{"compound": "Ir₃Zn₂", "space_group": "R3̄m", "system": "Au substituting for Zn, 1/14 substitution", "method": "DFT-r2SCAN", "DOS within ~0.4 eV of EF [states/eV per atom]": 0.684}
{"compound": "HfIrRhSn", "space_group": "I4̄m2", "method": "vdW-DF3-opt1", "remark": "doubtful: the average over energy may be far from the value at the Fermi level itself, and can even change the other way", "DOS within ~0.4 eV of EF [states/eV per atom]": 0.515}
{"compound": "GeRh₂SiSr₂", "space_group": "P4mm", "system": "K substituting for Sr (next to 4 Rh and 4 Si), 1/8 substitution", "method": "PBEsol+U", "DOS within ~0.4 eV of EF [states/eV per atom]": 0.530}
{"compound": "2H-NbS₂", "space_group": "P6₃/mmc", "system": "Ca substituting for Nb, 1/8 substitution", "method": "r2SCAN-L", "DOS within ~0.4 eV of EF [states/eV per atom]": 0.571}
{"compound": "Bi₂Pd", "space_group": "Fm3̄m", "system": "neutral Pd-site vacancy, supercell size: 24 atoms", "method": "DFT-r2SCAN", "DOS within ~0.4 eV of EF [states/eV per atom]": 0.394}
{"compound": "AsLuPt", "space_group": "P6₃/mmc", "method": "DFT-PBEsol", "DOS within ~0.4 eV of EF [states/eV per atom]": 0.281}
{"compound": "BaGe₄Rh₆", "space_group": "P6̄m2", "method": "DFT (LDA)", "DOS within ~0.4 eV of EF [states/eV per atom]": 0.438}
{"compound": "Nb3Mo3Al2C4", "space_group": "P3m1", "system": "neutral Al interstitial, 48-atom cell", "method": "r2SCAN-L", "remark": "doubtful: the cells may differ in a second way, such as a distortion that only some of them made, so their differences needn't come from the stated change", "DOS within ~0.4 eV of EF [states/eV per atom]": 0.539}
{"compound": "C₃In₂N₃Zr₈", "space_group": "P3̄m1", "system": "neutral C-site vacancy (site 1 of 2), supercell size: 48 atoms", "method": "DFT-PBEsol", "DOS within ~0.4 eV of EF [states/eV per atom]": 0.327}
{"compound": "CrMo₂N₄Ru", "space_group": "P3̄m1", "system": "C substituting for N (next to 3 Mo and 3 Ru), 1/16 substitution", "method": "DFT-PBEsol", "DOS within ~0.4 eV of EF [states/eV per atom]": 0.629, "spin polarization P close to the Fermi level [%]": 0.10, "total magnetic moment per cell [μ_B]": 0.132, "maximum site-projected spin moment [μ_B]": 1.051}
{"compound": "AuMg₂Rh", "space_group": "P4/mmm", "system": "Cu substituting for Au, 1/8 substitution", "method": "vdW-DF2", "DOS within ~0.4 eV of EF [states/eV per atom]": 0.308}
{"compound": "InN₂Y₃", "space_group": "P6₃/mmc", "system": "Lu substituting for Y (3-fold site), 1/18 substitution", "method": "DFT-r2SCAN", "DOS within ~0.4 eV of EF [states/eV per atom]": 0.332}
{"compound": "CuGePSe", "space_group": "R3m", "method": "DFT-PBEsol", "DOS within ~0.4 eV of EF [states/eV per atom]": 0.213}
{"compound": "SrRu4Sb12", "space_group": "Im-3", "system": "Bi substituting for Sb, 1 in 24", "method": "r2SCAN+D3(BJ)-ATM", "DOS within ~0.4 eV of EF [states/eV per atom]": 0.631}
{"compound": "Co₇Rh₃", "space_group": "Cm", "method": "DFT-r2SCAN", "DOS within ~0.4 eV of EF [states/eV per atom]": 0.832, "spin polarization P close to the Fermi level [%]": -57.21, "maximum site-projected spin moment [μ_B]": 2.047}
{"compound": "Au₄In₃Sb₃", "space_group": "P3m1", "system": "neutral Au-site vacancy (site 4 of 4), supercell size: 30 atoms", "method": "DFT-HSE06", "DOS within ~0.4 eV of EF [states/eV per atom]": 0.319}
{"compound": "SrAu4ZnIn", "space_group": "I-4m2", "system": "neutral Au-on-In antisite, 28-atom cell", "method": "r2SCAN+D4", "DOS within ~0.4 eV of EF [states/eV per atom]": 0.310}
{"compound": "CaIr2Al9", "space_group": "P6/mmm", "system": "Cu substituting for Ir, 25% Cu", "method": "DFT (LDA)", "DOS within ~0.4 eV of EF [states/eV per atom]": 0.263}
{"compound": "Pt₂S₂Te₄Zr", "space_group": "P3m1", "method": "rev-vdW-DF2", "DOS within ~0.4 eV of EF [states/eV per atom]": 0.443}
{"compound": "Ba₂Ga₃Sn₅", "space_group": "C222", "system": "Pb substituting for Sn (site 1 of 4), 1/15 substitution", "method": "HSEsol", "DOS within ~0.4 eV of EF [states/eV per atom]": 0.341}
{"compound": "Cu₁₃Pd₃", "space_group": "Amm2", "method": "DFT-HSE06", "DOS within ~0.4 eV of EF [states/eV per atom]": 0.212}
{"compound": "Sc₄Y", "space_group": "I4/mmm", "system": "neutral Y-site vacancy, supercell size: 25 atoms", "method": "DFT-HSE06", "DOS within ~0.4 eV of EF [states/eV per atom]": 1.424}
{"compound": "Pb₈Ru", "space_group": "P6̄2m", "method": "vdW-DF2", "DOS within ~0.4 eV of EF [states/eV per atom]": 0.679}
{"compound": "Ba₂PdRh₃Sb₄", "space_group": "C222", "system": "As substituting for Sb (site 2 of 3), 1/12 substitution", "method": "SG4", "DOS within ~0.4 eV of EF [states/eV per atom]": 0.663}